Calculations on an In atom (neighbours O at 2.06, 2.10, 2.18, 2.21 and 2.24 Å; nearest metal Ga at 3.13 Å; 5.1 Å from the defect) at an O vacancy holding two H (charge +1; as one H on metal and a hydroxyl; the missing O was bonded to 1 In and 2 Ga; nearest metals Ga at 2.0 Å, Ga at 2.2 Å, In at 2.3 Å, Zn at 2.9 Å and Zn at 3.0 Å) in amorphous InGaZnO₄ (a-InGaZnO₄) with r2SCAN meta-GGA (remark: not checked against measurements; a learned potential made the glass; it may ionize in a larger cell; this method's Ga and In couplings were 30 to 70% too small in two measured radicals; the isotropic part lacks core polarization; this form is never the stable one in HSE06) yield an isotropic ¹¹⁵In hyperfine coupling of 311 MHz, a principal ¹¹⁵In hyperfine value (smallest in size) of 307 MHz, a principal ¹¹⁵In hyperfine value (middle in size) of 308 MHz and a principal ¹¹⁵In hyperfine value (largest in size) of 317 MHz.